Calculated properties

Within optB88-vdW//PBE0-D3(BJ), the gas-phase reaction Al2(CH3CH(CH2)CH3)6 → 2 Al(CH3CH(CH2)CH3)3 (remark: not checked against measurements) is found to have a dissociation enthalpy ΔH$_{diss}$ at 298 K of 69.8 kJ/mol.

Within ωB97M-V//PBE0-D3(BJ), the gas-phase reaction [V(vinyl)4]2 → 2 V(vinyl)4 (remark: not checked against measurements; a ground state's spin is unsure; a species has a lower, rearranged form) is found to have a ΔH$_{diss}$(298 K) of 18.0 kJ/mol, a Gibbs free energy of reaction at 298 K and 1 bar of -59 kJ/mol, a Gibbs free energy of reaction at 500 K and 1 bar of -108 kJ/mol and a Gibbs free energy of reaction at 700 K and 1 bar of -155 kJ/mol.

the gas-phase reaction [Ca(OiPr)2]2 → 2 Ca(OiPr)2 was studied in ωB97M-V//PBE0-D3(BJ) (remark: not checked against measurements), where its ΔH$_{diss}$(298 K) equals 250.8 kJ/mol, its Gibbs free energy of reaction at 298 K and 1 bar equals 179 kJ/mol, its Gibbs free energy of reaction at 500 K and 1 bar equals 128 kJ/mol and its Gibbs free energy of reaction at 700 K and 1 bar equals 77 kJ/mol.

the gas-phase reaction [Ga(NEtMe)]2 → 2 Ga(NEtMe) was studied in PBE0-D3(BJ) (remark: not checked against measurements), where its ΔH$_{diss}$(298 K) equals 86.3 kJ/mol and its ΔrS(298 K, 1 bar) equals 193 J/(mol K).

the gas-phase reaction [AlH2I]2 → 2 AlH2I was studied in PBE0-D3(BJ) (remark: not checked against measurements), where its ΔH$_{diss}$(298 K) equals 133.3 kJ/mol and its ΔrS(298 K, 1 bar) equals 167 J/(mol K).

the gas-phase reaction [CaMe2]2 → 2 CaMe2 was studied in ωB97M-V//PBE0-D3(BJ) (remark: not checked against measurements), where its ΔH$_{diss}$(298 K) equals 207.4 kJ/mol, its Gibbs free energy of reaction at 298 K and 1 bar equals 155 kJ/mol, its Gibbs free energy of reaction at 500 K and 1 bar equals 119 kJ/mol and its Gibbs free energy of reaction at 700 K and 1 bar equals 84 kJ/mol.

the gas-phase reaction [SiMe2]2 → 2 SiMe2 was studied in PBE0-D3(BJ) (remark: not checked against measurements), where its ΔH$_{diss}$(298 K) equals 249.4 kJ/mol and its ΔrS(298 K, 1 bar) equals 186 J/(mol K).

Within PBE0-D3(BJ), the gas-phase reaction [Zn(OiPr)2]2 → 2 Zn(OiPr)2 (remark: not checked against measurements) is found to have a ΔH$_{diss}$(298 K) of 170.8 kJ/mol and a ΔrS(298 K, 1 bar) of 201 J/(mol K).

the gas-phase reaction [Ag(NEt2)]2 → 2 Ag(NEt2) was studied in ωB97M-V//PBE0-D3(BJ) (remark: not checked against measurements), where its ΔH$_{diss}$(298 K) equals 211.6 kJ/mol, its Gibbs free energy of reaction at 298 K and 1 bar equals 150 kJ/mol, its Gibbs free energy of reaction at 500 K and 1 bar equals 106 kJ/mol and its Gibbs free energy of reaction at 700 K and 1 bar equals 63 kJ/mol.

the gas-phase reaction [AgI]2 → 2 AgI was studied in PBE0-D3(BJ) (remark: not checked against measurements), where its ΔH$_{diss}$(298 K) equals 189.6 kJ/mol and its ΔrS(298 K, 1 bar) equals 144 J/(mol K).

Within ωB97M(2)//PBE0-D3(BJ), the gas-phase reaction [AlH2(OMe)]2 → 2 AlH2(OMe) (remark: not checked against measurements) is found to have a ΔH$_{diss}$(298 K) of 242.2 kJ/mol.

Within PBE0-D3(BJ), the gas-phase reaction [AlH2Cl]2 → 2 AlH2Cl (remark: not checked against measurements) is found to have a ΔH$_{diss}$(298 K) of 133.5 kJ/mol and a ΔrS(298 K, 1 bar) of 150 J/(mol K).

Within ωB97M-V//PBE0-D3(BJ), the gas-phase reaction [BeMe2]2 → 2 BeMe2 (remark: not checked against measurements) is found to have a ΔH$_{diss}$(298 K) of 64.6 kJ/mol, a Gibbs free energy of reaction at 298 K and 1 bar of 18 kJ/mol, a Gibbs free energy of reaction at 500 K and 1 bar of -13 kJ/mol and a Gibbs free energy of reaction at 700 K and 1 bar of -44 kJ/mol.

Within ωB97M(2)//PBE0-D3(BJ), the gas-phase reaction [InFCl2]2 → 2 InFCl2 is found to have a ΔH$_{diss}$(298 K) of 197.4 kJ/mol.

the gas-phase reaction [ZnCl(SMe)]2 → 2 ZnCl(SMe) was studied in PBE0-D3(BJ) (remark: not checked against measurements), where its ΔH$_{diss}$(298 K) equals 135.6 kJ/mol and its ΔrS(298 K, 1 bar) equals 179 J/(mol K).

the gas-phase reaction [Cu(NH2)]2 → 2 Cu(NH2) was studied in PBE0-D3(BJ) (remark: not checked against measurements), where its ΔH$_{diss}$(298 K) equals 234.1 kJ/mol and its ΔrS(298 K, 1 bar) equals 179 J/(mol K).

Within CCSD(T)//PBE0-D3(BJ), the gas-phase reaction [GaMe2(OMe)]2 → 2 GaMe2(OMe) (remark: not checked against measurements) is found to have a ΔH$_{diss}$(298 K) of 192.5 kJ/mol.

the gas-phase reaction [MgBr2]2 → 2 MgBr2 was studied in PBE0-D3(BJ) (remark: not checked against measurements), where its ΔH$_{diss}$(298 K) equals 161.5 kJ/mol and its ΔrS(298 K, 1 bar) equals 142 J/(mol K).

the gas-phase reaction Al2I6 → 2 AlI3 was studied in rev-vdW-DF2//PBE0-D3(BJ) (remark: not checked against measurements), where its dissociation enthalpy ΔH$_{diss}$ at 298 K equals 90.8 kJ/mol.

the gas-phase reaction [AlMe2(SH)]2 → 2 AlMe2(SH) was studied in CCSD(T)//PBE0-D3(BJ) (remark: not checked against measurements), where its ΔH$_{diss}$(298 K) equals 153.9 kJ/mol.

the gas-phase reaction [AlMe2Br]2 → 2 AlMe2Br was studied in CCSD(T)//PBE0-D3(BJ), where its ΔH$_{diss}$(298 K) equals 121.1 kJ/mol.

Within r2SCAN-D4//PBE0-D3(BJ), the gas-phase reaction [In(OMe)]2 → 2 In(OMe) (remark: not checked against measurements) is found to have a ΔH$_{diss}$(298 K) of 158.3 kJ/mol.

the gas-phase reaction [BMe2(OH)]2 → 2 BMe2(OH) was studied in PBE0-D3(BJ) (remark: not checked against measurements; the dimer is a loose pair), where its ΔH$_{diss}$(298 K) equals 20.8 kJ/mol and its ΔrS(298 K, 1 bar) equals 141 J/(mol K).

the gas-phase reaction [Ag(NH2)]2 → 2 Ag(NH2) was studied in PBE0-D3(BJ) (remark: not checked against measurements), where its ΔH$_{diss}$(298 K) equals 180.2 kJ/mol and its ΔrS(298 K, 1 bar) equals 172 J/(mol K).